* C2HgN2Te2 [C2/m]: HSE06+D3 computed bandgap energy 2.05 eV